P diffusion along the Σ5 (310)[001] symmetric tilt grain boundary in fcc Rh | r²SCAN (remark: this method missed its lab check) | ΔE for moving the solute from its most stable bulk Rh site to the segregation site (negative = downhill): -1.80 eV